Simulation summary

r²SCAN predicts that CoNi3Y4 in Pmm2, orthorhombic has a shear modulus G of 23.2 GPa, an elastic modulus of 63.0 GPa, a negative ratio of transverse to axial strain of 0.36, a volumetric mass density of 6.01 g/cm^3, a modulus of hydrostatic compression of 71.5 GPa and a universal anisotropy index (5G_V/GR + KV/KR − 6) of 0.80.

r2SCAN+U gives NiO6Sr4 in R-3c, rhombohedral a shear modulus G of 59.4 GPa, an elastic modulus of 149 GPa, a negative ratio of transverse to axial strain of 0.26, a volumetric mass density of 5.36 g/cm^3, a modulus of hydrostatic compression of 102 GPa and a universal anisotropy index (5G_V/GR + KV/KR − 6) of 0.12.